First-principles data

According to r2SCAN+rVV10, Rb2HgTeS (P21/m) has a nearest neighbours (Hg–S) of 2.40 Å, a nearest neighbours (Hg–Te) of 2.82 Å and a nearest neighbours (Rb–S) of 3.19 Å.